{"compound": "CuNi₃Zn₄", "space_group": "I4/mmm", "system": "(001) in-plane biaxial strain of +1.6%", "method": "LAK", "calculated bandgap [eV]": 0.00}
{"compound": "WMoO₆", "space_group": "Pmn2₁", "system": "(010) in-plane biaxial strain of -1%", "method": "r2SCAN+rVV10", "electron band mass [m₀]": 0.72}